K2RbOCl in P4/mbm / DFT-LDA / computed band gap 0.71 eV
Co5Mn6Ge in Cmmm / DFT (PBEsol) / density of states within about 0.4 eV of the Fermi level 0.726 states/eV per atom / spin polarisation near the Fermi level 55.35 % / shear modulus (Hill average) 105.5 GPa / Young's modulus (Hill average) 270.1 GPa / largest spin moment on one atom 2.861 μB / Poisson's ratio (Hill average) 0.280
AlV2 in I4/mmm / r2SCAN meta-GGA / lattice constant a 3.109 Å / lattice constant c 8.703 Å
ReZrSe4 in P-1, neutral point defect Se_i, calculated in a cell of 36 atoms / optB88-vdW / density of states within about 0.4 eV of the Fermi level 0.418 states/eV per atom
InAg3Au in R3m, point defect Mg_In, 1 of 7 replaced / r2SCAN meta-GGA (remark: doubtful) / substitution energy -0.67 eV
Cr2ReO6 in P42/mnm, (101) face, film thickness 8.0 Å / r2SCAN+rVV10 (remark: doubtful: it includes the strain energy of another functional's geometry) / surface energy 1.88 J/m2
W3Ta2S9Se in R3m, neutral point defect V_S (site 7 of 9), 45-atom supercell, elemental reference states / HSE06 hybrid DFT (remark: doubtful: it includes the strain energy of another functional's geometry) / defect formation energy 2.60 eV
CrB-type HfAl in Cmcm, (110) surface, 9.3 Å film / vdW-DF-cx (remark: doubtful: it includes the strain energy of another functional's geometry) / surface energy 2.41 J/m2
InBiCu2Se4 in I-42m, point defect Ti_Bi, 1 of 4 replaced / r2SCAN meta-GGA / lattice constant a 5.944 Å / lattice constant c 11.56 Å / mean distance from the doped site to its 4 nearest neighbours 2.511 Å / change in volume per atom -2.566 %
Y3Au2Zn in P4/mmm / r2SCAN+SOC / computed band gap 0.00 eV
chalcopyrite InCuTe2, point defect Sc_Cu, 1 of 8 replaced / r2SCAN+D3(BJ)-ATM (remark: doubtful) / substitution energy -0.62 eV
ZrHf4C2N3 in I4mm, (110) face, film thickness 9.1 Å / r2SCAN meta-GGA / density of states within about 0.2 eV of the Fermi level 0.195 states/eV per atom
SrS2 in C2/c, (010) face, film thickness 11.2 Å / optB88-vdW / ionization energy 4.17 eV
Pt5Rh2Ag2 in Imm2 / LDA (VWN) / density of states within about 0.4 eV of the Fermi level 1.486 states/eV per atom
SiGe3C4 in Amm2 / HSE12 / computed band gap 3.24 eV
Nb2Ge in I4/mcm / TM / density of states within about 0.4 eV of the Fermi level 0.717 states/eV per atom
In2ScYN4 in I-4m2 / DFT (PBEsol) / mean electron mass 0.19 m_e
ZnAg2I4 in Pmn21, point defect Bi_Zn, 1 of 4 replaced / r2SCAN meta-GGA / lattice constant a 9.186 Å / lattice constant b 7.729 Å / lattice constant c 7.355 Å / mean distance from the doped site to its 4 nearest neighbours 3.160 Å / change in volume per atom 1.869 %
Zn3SSe2 in I-4m2, (100) surface, 7.8 Å film / r2SCAN meta-GGA / computed band gap 2.53 eV
GaIn8Pt3 in Pm-3m, (111) face, film thickness 7.4 Å / rev-vdW-DF2 / density of states within about 0.2 eV of the Fermi level 0.403 states/eV per atom
Ga2In2BAs5 in R3m / PET-MAD-S 1.6 (machine-learned potential) / volume 23.1 Å³/atom
RuNi3Al4 in P4/mmm / DFT (PBEsol) / volume 12.1 Å³/atom
Mn3Sn, (10-10) film, about 9 Å thick / r2SCAN meta-GGA (remark: doubtful) / work function 4.46 eV
TaTiSr2O6 in Fm-3m, point defect Sc_Sr, 1 of 8 replaced / r2SCAN meta-GGA / lattice constant a 7.929 Å / change in volume per atom -0.775 %
BiInTi4N2 in P-6m2, (11-20) face, film thickness 6.4 Å / HSE06 hybrid DFT / work function 3.64 eV
CuPt2 in Pnma, (001) face, film thickness 16.2 Å / r2SCAN meta-GGA / surface energy 1.80 J/m2
M-type TaGdO4 in C2/c, (110) face, film thickness 9.6 Å / HSE06 hybrid DFT / computed band gap 5.09 eV
Pd5Rh in Cmmm, (010) face, film thickness 17.4 Å / r2SCAN meta-GGA / work function 4.99 eV
CoTeI in C2/m, sheet, 3 layers / LDA+U / electron affinity 4.48 eV
Pd2Nb3 in I4/mmm / r2SCAN+SOC (remark: doubtful: it includes the strain energy of another functional's geometry) / energy of formation -0.26 eV/atom
Al4CuPd3La2 in P-4m2, point defect Li_Cu, 1 of 4 replaced / r2SCAN meta-GGA / density of states within about 0.4 eV of the Fermi level 0.657 states/eV per atom
Pb4GeSe5 in I4 / DFT (PBEsol) / elastic Debye temperature 194.6 K